{"compound": "clean NiSi(010) slab (Miller indices referred to the Pnma cell with b shortest)", "system": "surface Ni atom (bonded to 4 Si, and to N of the adsorbate; level with the adsorbate-free surface's top heavy atom) beside reacted NF3 (split into N (on Ni and Si) and 3 × F (on Si)), surface coverage 0.89 nm⁻²", "method": "r²SCAN ΔSCF on r²SCAN+rVV10 geometries", "remark": "its lab check passed, but had no case like this; the thin slab distorts; the surface is metastable, as it has a lower form; other products may be lower", "EB(Ni 2p3/2) − EB(substrate Ni 2p3/2) [eV]": -1.03, "ΔBE_initial(Ni 2p3/2) vs. substrate peak [eV]": -0.81, "final-state component of the Ni 2p3/2 CLS (referenced to the substrate line) [eV]": -0.22}